{"formula": "entrance-channel complex of the gas-phase IrH(CO)3 + NH3 → IrH2(NH2)(CO)3 oxidative addition", "case": "spin singlet", "xc": "PW6B95-D3(BJ)//ωB97X-D3(BJ)", "remark": "not checked against measurements", "enthalpy at 298 K with respect to the infinitely separated reactants [kJ mol⁻¹]": -27.9}
{"formula": "reactant complex of the gas-phase reaction Mo(MeCp)(CO)(NO) + B(OH)(OSiH3)2 → MoH(OB(OSiH3)2)(MeCp)(CO)(NO)", "case": "singlet; second reactant: a molecular model of boron's hydroxyl; surface modeled: silica", "xc": "ωB97M-V//ωB97X-D3(BJ)", "remark": "not checked against measurements", "enthalpy at 298 K with respect to the infinitely separated reactants [kJ mol⁻¹]": -151.4}